Calculated properties

| Formula | Symmetry | Case | Functional | Result |
|---|---|---|---|---|
| Mo | #229 | ordered alloy formed by replacing 1 out of every 16 Mo atoms with Au, Mo15Au (Pm-3m), neutral cell | RPBE | lattice constant a_avg expressed for the parent unit cell 3.185 Å |
| titanium nitride TiN | #225 | ordered alloy formed by replacing 1 out of every 8 N atoms with B, neutral Ti8N7B cell of symmetry Fm-3m | DFT (PBEsol) | lattice constant a_avg expressed for the parent unit cell 4.233 Å |
| W | #229 | ordered alloy formed by replacing 1 out of every 16 W atoms with Cu, W15Cu (Pm-3m), neutral cell | RPBE | lattice constant a_avg expressed for the parent unit cell 3.185 Å |
| Ru | P63/mmc | ordered alloy with Cr on 1 of 16 Ru sites, neutral Ru15Cr cell of symmetry P-6m2 | DFT (PBEsol) | lattice constant a_avg expressed for the parent unit cell 2.684 Å; average c-axis length normalized to the host unit cell 4.237 Å |
| InP | F-43m | ordered alloy with Bi on 1 of 8 P sites, neutral In8P7Bi cell of symmetry F-43m | RPBE | lattice constant a_avg expressed for the parent unit cell 6.133 Å |
| Cu | Fm-3m | ordered alloy with Ni on 1 of 16 Cu sites, neutral Cu15Ni cell of symmetry Im-3m | RPBE | lattice constant a_avg expressed for the parent unit cell 3.662 Å |
| Ge | #227 | ordered alloy formed by replacing 1 out of every 16 Ge atoms with C, modeled as electrically neutral Ge15C in a F-43m cell | DFT (PBEsol) | lattice constant a_avg expressed for the parent unit cell 5.542 Å |